First-principles data

Crystal  Symmetry  Case  Functional  Result
cubic Li-Ni-Al compound LiNi2Al  Fm-3m  -  r²SCAN+rVV10  elastic shear modulus 65 GPa; E-modulus 167 GPa
rhombohedral Ti3ScB6C  R3m  -  DFT (r2SCAN)  bulk modulus K 239 GPa
CsCl-type MoTa  -  start: PBEsol  G0W0 from PBEsol  G0W0/PBEsol hot-electron lifetime at 2 eV 16.7 fs; PBEsol+G₀W₀ inelastic mean free path (IMFP) of 2 eV electrons 9.8 nm; PBEsol+G0W0 quasiparticle lifetime of holes 2 eV below the Fermi level 4.4 fs; hot-hole inelastic scattering length at 2 eV by G0W0 starting from PBEsol 1.5 nm; PBEsol+G₀W₀ inelastic mean free path (IMFP) of 5 eV electrons 1.4 nm
monoclinic VPdB5P6O26  P2  -  DFT (r2SCAN)  ΔEf -2.33 eV atom⁻¹